{"formula": "the aqueous conversion of [Hf(C7H4O3)(H2O)6]²⁺ (square antiprismatic, singlet, ligand bound by 1 carboxyl O and 1 phenolic O) to [Hf(C7H5O3)(OH)(H2O)5]²⁺ (dodecahedral, singlet, ligand bound by 2 carboxyl O, protonated at phenolic O)", "case": "balanced by liquid water; ligand, in any protonation state: salicylate", "xc": "PBE0-D3(BJ)/SMD//B3LYP-D4 with no outer waters", "remark": "not checked against measurements", "standard Gibbs energy change at 25 °C [kJ/mol]": -0.8}
{"formula": "wurtzite-structure AlN containing 8.33 at.% indium and 8.33 at.% gadolinium relative to total cations", "case": "zero stress, one Al40In4Gd4N48 special quasirandom structure (SQS)", "xc": "r2SCAN+rVV10", "volume per cation site [Å³]": 22.63, "c/a ratio": 1.596, "mean internal parameter u": 0.3828}
{"formula": "otherwise hydrogen-covered silicon (110) surface", "case": "reaction SiH3Cl(g) → SiH3* + Cl* (dissociative adsorption) at two top atoms that face each other across a trough (bare Si and bare Si), periodic surface cell, 1.25 nm²", "xc": "transition-state theory on r2SCAN+rVV10", "remark": "this method missed its lab check on barriers", "log10 of the rate of crossing the barrier in s⁻¹ (from the gas at 1 Torr, per free site, 400 °C)": 0.9, "log10 of the rate of crossing the barrier in s⁻¹ (from the gas at 1 Torr, per free site, 600 °C)": 1.4, "log10 of the rate of crossing the barrier in s⁻¹ (from the gas at 1 Torr, per free site, 800 °C)": 1.8, "log10 of the rate of crossing the barrier in s⁻¹ (from the gas at 1 Torr, per free site, 1000 °C)": 2.0, "log10 of the rate constant of crossing the barrier in s⁻¹ (from the adsorbed state, 400 °C)": 9.1, "log10 of the rate constant of crossing the barrier in s⁻¹ (from the adsorbed state, 600 °C)": 9.8}
{"formula": "ligand-exchange equilibrium [VO2(OH)2]⁻ + C6H8O7 ⇌ [VO(C6H5O7)(OH)(H2O)]⁻ + H2O in water", "case": "ligand, in any protonation state: citrate", "xc": "PBE0-D3(BJ)/SMD//B3LYP-D4 with no outer waters", "remark": "not checked against measurements, and ωB97M-V/SMD's mean absolute error on binding constants is 9.3 log units", "log10 of the equilibrium constant at 25 °C": 3.7}
{"formula": "ordered GeSe0.75S0.25", "sg": "P-1, No. 2", "case": "K interstitial (K_i), alloy with an ordered atomic arrangement", "xc": "DFT-HSE06", "remark": "the guest may have taken a host atom's site; this charge state isn't settled", "distance from the K atom to its nearest neighbour, S (charge -1) [Å]": 2.95}
{"formula": "sinoite (N2OSi2)", "case": "Fe substituting for Si (FeSi), net magnetization 5 μB (q = -1), 4 μB (q = -2)", "xc": "HISS", "remark": "this method missed its lab check", "transition level above valence band (-1/-2) [eV]": 4.93, "transition level below conduction band (-1/-2) [eV]": 2.50}
{"formula": "gaseous Sn(OH)4", "case": "name: tetrahydroxotin", "xc": "G0W0@ωB97X-D3(BJ)//ωB97X-D3(BJ)", "binding energy of occupied level 1 (counted from the highest, with levels of like energy grouped) [eV]": 12.1}
{"formula": "interstitial H near the interface of orthorhombic HfO2(100) on amorphous SiO2", "case": "4.0 Å into the orthorhombic HfO2 from interface 2, bonded to 1 O at charge +1, bonded to 3 Hf at charge -2, Fermi level at the VBM of orthorhombic HfO2, against H2 molecules", "xc": "DFT-HSE06", "remark": "one site in one model; not checked against measurements", "formation energy (charge +1) [eV]": -2.72, "formation energy (charge -1) [eV]": 4.85}
{"formula": "monoclinic O2Zr", "case": "Cl–La defect pair (ClO–LaZr), charge -1, spin 1/2, on the O site with 3 Zr at a mean 2.09 Å, about C1 symmetry, nucleus: Zr with 7 O at 2.06 to 2.30 Å, 3.09 Å from the atom with the most spin", "xc": "r2SCAN on HSE06 geometries", "remark": "hardly checked against measurements for such a metal; the orbital term is left out, and may be large; the isotropic part lacks core polarization; in a test radical the isotropic part was over 25% off the all-electron value", "axial ⁹¹Zr hyperfine coupling b (A∥ = a + 2b) [MHz]": -6.73}
{"formula": "TiN(001)/m-HfO2(010)/TiN(001) (+3.7 O/nm²)", "case": "Hf atom (bonded to 5 O at 1.94 to 2.25 Å and 1 H at 2.21 Å; bonded to the added H; 3.0 Å into the monoclinic HfO2(010) from the electrode's outer plane) at H on O's site (2.0 Å into the monoclinic HfO2(010) from the electrode's outer plane) in a stack", "xc": "LAK ΔSCF on r2SCAN geometries", "remark": "atoms' shifts narrowly missed their lab check; one small model of the interface; a final state screened by an electron from the metal, up to 1 eV under the poorly screened one; the frozen core made Hf's shifts 21% too large in test molecules", "core-level Hf 4f binding-energy shift (relative to the same atom without the defect) [eV]": 0.00}
{"formula": "gas-phase dissociative ionization e⁻ + Co(vtms)(CO)2(NO) → Co(vtms)(CO)(NO) + CO⁺ + 2 e⁻", "case": "vtms: vinyltrimethylsilane", "xc": "r2SCAN-D4//ωB97X-D3(BJ)", "remark": "not checked against measurements", "thermochemical threshold energy at 0 K [eV]": 15.25}
{"formula": "β-N4Si3", "case": "Hf–Mg defect pair (HfSi–MgSi), μ_tot(q = +1) = 1 μB, μ_tot(q = 0) = 0 μB, q = 0 in a metastable atomic configuration", "xc": "HISS", "remark": "such values missed their lab check", "vertical emission energy if radiative (electron capture at charge +1) [eV]": 4.93, "vertical photoionization energy (hole release from charge +1) [eV]": 1.70}
{"formula": "monoclinic HfO2", "case": "Al–Cu defect pair (Al_Hf–Cu_i), charge -1, spin 1/2, about C1 symmetry, nucleus: O with 4 Hf at 2.13 to 2.28 Å, 3.04 Å from the atom with the most spin", "xc": "r2SCAN on HSE06 geometries", "remark": "this charge is never the stable one", "quadrupole coupling eQVzz/h of ¹⁷O [MHz]": -0.38, "net spin on the atom (in its Voronoi cell) [electrons]": 0.064}
{"formula": "Mo", "sg": "Im-3m, No. 229", "case": "Ge impurity on the (110) surface, one Ge solute per 8.1 Å of ledge, unreconstructed vicinal (5 4 -1) face with ledges along [1-11] and terraces 11.5 Å across, energy zero taken as Ge embedded mid-terrace in the top layer, replacing one Mo", "xc": "RPBE on rescaled PBEsol geometries", "remark": "not checked against measurements", "site energy (in place of a step-edge Mo atom) [eV]": -0.30, "site energy (in place of a top-layer Mo atom at the step's foot) [eV]": 0.99, "site energy (attached to the step as an adatom, with the extra Mo atom at the bulk's energy) [eV]": -0.08, "site energy (as an adatom on the terrace, with the extra Mo atom at the bulk's energy) [eV]": 0.53}
{"formula": "Mn substituting for Si at the (101) twin boundary in C54 TiSi2", "case": "2.49 solute atoms per nm², with a the shortest axis and c the longest", "xc": "PBEsol + Landauer transport", "remark": "the same calculation in r2SCAN missed its lab check on pure metals' clean boundaries; what a magnetic solute adds depends strongly on the functional; may not be converged", "specific resistance of one spin channel alone (spin up) [fΩ m²]": 1.81, "specific resistance of one spin channel alone (spin down) [fΩ m²]": 3.14}
{"formula": "bare Ta(110) surface", "case": "Mo atom (bonded to 5 Cl, and to 4 Ta of the surface) of intact adsorbed MoCl5, surface coverage 0.81 nm⁻²", "xc": "PBEsol ΔSCF on r2SCAN+rVV10 geometries", "remark": "its lab check passed, but had no case like this; its calibration, in a metal, may not carry over; at best metastable, as a reacted form is lower; less sure for a transition metal in a compound", "core-level Mo 3d5/2 binding energy (from the Fermi level, calibrated to one measured line) [eV]": 227.67}
{"formula": "SiO2(101) (α-cristobalite, 4.9 single silanols/nm²)", "case": "band of the skeletal bend at CH bonded to two C and Hf (mixed with the skeletal bend at C bonded to three C and Hf; Hf-C stretch of CH bonded to two C and Hf; the 3rd highest in wavenumber of 3 such; one mode per cell) at the reacting site after the step O-H* + Hf(MeCp)2Me(OMe) → O-Hf(MeCp)Me(OMe)* + MeCpH, supercell cross-section 1.6 nm²", "xc": "r2SCAN+rVV10", "remark": "not checked against measurements; the product may have lower forms", "infrared intensity (per cell, field normal to the surface) [km/mol]": 4.2}
{"formula": "diamond (Fd-3m) with Si on 1.56% of the C sites (2.8×10²¹ cm⁻³)", "case": "periodic array of neutral dopants, at the undoped r2SCAN lattice, no spin-orbit coupling", "xc": "LAK on r2SCAN geometries", "remark": "not checked against measurements", "number of free carriers per dopant in the host's bands": 0.00}
{"formula": "bare Ag(111)", "case": "ordered monolayer of the phosphonic acid C18H39O3P (R-PO(OH)2 → RPO3* + H2, R = octadecyl), 3.47 molecules per nm², 1 per cell", "xc": "optB88-vdW on rev-vdW-DF2 geometries", "remark": "this kind of calculation missed its lab check; such changes were mostly too negative; noisy by about 0.05 eV", "change in work function on coating [eV]": 0.14}
{"formula": "the reaction Cu(acac)2* → Cu(acac)* + acac* on Al-terminated θ-CuAl2(001) precovered with 5.5 C2H5 per nm²", "case": "1.83 nm² cell, acac: acetylacetonate", "xc": "harmonic transition-state theory on optB88-vdW//rev-vdW-DF2", "remark": "the same calculation in rev-vdW-DF2 missed its lab check on clean surfaces' barriers; the surface itself rearranges; the layer rearranges into a higher form than its reference, and a lower one may exist; any barrier to entering the layer is left out; may be too fast, as any rise to the separated fragments isn't counted", "log10 of the reaction probability per collision from the gas (300 °C, if the layer doesn't block it)": -0.2}
{"formula": "WBr3F2···HF precursor complex on the gas-phase protolysis pathway to WBr2F3 + HBr", "case": "spin doublet", "xc": "ωB97X-D3(BJ)", "H-Br distance (bond that the reaction forms) [Å]": 2.41, "H-Br Mayer bond order (bond that the reaction forms)": 0.08}
{"formula": "tetragonal O3SrTi", "sg": "I4/mcm, No. 140", "case": "Cu substituting for Ti (CuTi), net magnetization 0 μB (q = +1), 1 μB (q = 0)", "xc": "r2SCAN + one-dimensional multiphonon theory with HSE06 coupling", "remark": "depends on the cell's size; may include a distortion of the host itself; such values missed their lab check badly, and real capture can be far faster", "direct multiphonon capture cross-section at 300 K (hole capture at charge 0) [cm²]": 2.4e-16}
{"formula": "Ge(001)-(2×1):Cl surface (termination intact outside the sites involved)", "case": "band of the bend of GeH bonded to three Ge (2 modes per cell) at the reacting site after the step SiH4(g) → SiH3* + H* (at the two atoms of one dimer (bare Ge and bare Ge)), supercell cross-section 2.6 nm²", "xc": "r2SCAN+rVV10", "remark": "the product may have lower forms", "harmonic wavenumber of the band's lowest mode [cm-1]": 545, "harmonic wavenumber of the band's highest mode [cm-1]": 553}
{"formula": "OH⁻ attack in aqueous solution that breaks the Si–Si bond of SiH-Si at a (111)-type corner of a ten-atom silicon cage passivated with hydrogen", "case": "3 added explicit waters, c(etchant) = 1 mol/L, along the associative path", "xc": "ωB97M-V/SMD//B3LYP-D4", "remark": "this method missed its lab check", "gas-phase electronic part of the Gibbs energy barrier at 25 °C [kJ/mol]": -84.1, "continuum solvation part of the Gibbs energy barrier at 25 °C [kJ/mol]": 74.0, "zero-point part of the Gibbs energy barrier at 25 °C [kJ/mol]": 9.3, "thermal enthalpy part of the Gibbs energy barrier at 25 °C [kJ/mol]": -2.1, "entropic (-TΔS) part of the Gibbs energy barrier at 25 °C [kJ/mol]": 59.9}